{"formula": "In2GaAlSb2As2", "sg": "Pmm2", "xc": "DFT-LDA", "average distance between As and its 4 nearest neighbours [angstrom]": 2.563}
{"formula": "beta-Si3N4(0001) surface", "sg": "P63/m, no. 176", "case": "7.3 Å slab", "xc": "GGA-PBE", "VBM depth below vacuum [eV]": 5.76}
{"formula": "rutile GeO2", "sg": "P42/mnm", "case": "Ga substituting for Ge, 1 in 8", "xc": "DFT-LDA", "remark": "doubtful: it includes the strain energy of another functional's geometry", "substitutional energy [eV]": 0.91}
{"formula": "In2Sc2YN5(100) surface", "sg": "C2/m, no. 12", "case": "18.7 Å slab", "xc": "GGA-PBEsol", "average nearest-neighbor distance ⟨dNN⟩ [angstrom]": 2.218, "vertical distance between the film's topmost and bottommost nuclei [angstrom]": 17.38, "shortest interatomic distance [angstrom]": 2.016}
{"formula": "Sr2CaMgC4O12", "sg": "Pm", "xc": "SevenNet-l3i5 (machine-learned potential)", "polycrystalline shear wave velocity [km/s]": 2.735, "elastic-constant Debye temperature TD [K]": 397.5}
{"formula": "1T-TiSe2", "case": "neutral O in an interstitial position (O_i), Ti-rich environment, 27 atoms per supercell", "xc": "MACE-MPA-0 (machine-learned potential)", "remark": "doubtful: it includes the strain energy of another functional's geometry", "ΔEf [eV]": -0.97}
{"formula": "CoNiZr2O6", "sg": "R3", "xc": "rigid-ion Morse (force field)", "C44 [GPa]": 47.28, "max. Γ phonon freq. (computed cell) [1/cm]": 781.9, "Poisson's ratio (Hill)": 0.327, "longitudinal wave velocity of the polycrystalline aggregate [km/s]": 6.468, "polycrystalline shear wave velocity [km/s]": 3.281, "elastic-constant Debye temperature TD [K]": 480.0}
{"formula": "cuprite (Cu2O)", "case": "(111) surface, 7.3 Å slab", "xc": "PBE+D3", "remark": "doubtful: it includes the strain energy of another functional's geometry", "specific surface energy [J m-2]": 1.07}
{"formula": "cubic NbC(110) surface", "case": "9.4 Å slab", "experiment": "NbC (Fm-3m): work function = 3.8 eV", "xc": "GGA-PBEsol", "work function φ [eV]": 3.87}
{"formula": "GeSi4C5", "sg": "P3m1, no. 156", "case": "substitutional Ga on the Si site (Ga_Si) (site 2 of 4), 1/16 substitution", "xc": "optB88-vdW", "remark": "doubtful: it includes the strain energy of another functional's geometry", "substitutional energy [eV]": 2.37}
{"formula": "rock-salt ZnO", "sg": "Fm-3m", "case": "(001) surface, 10.7 Å film", "xc": "PW91", "remark": "doubtful: it includes the strain energy of another functional's geometry", "specific surface energy [J m-2]": 0.53}
{"formula": "Pb4TeSe3", "sg": "R3m, no. 160", "xc": "DFT-LDA", "GH [GPa]": 21.52, "Hill Young's modulus EH [GPa]": 55.89, "C11 [GPa]": 84.42, "C12 [GPa]": 29.99, "C13 [GPa]": 33.89, "C33 [GPa]": 57.21}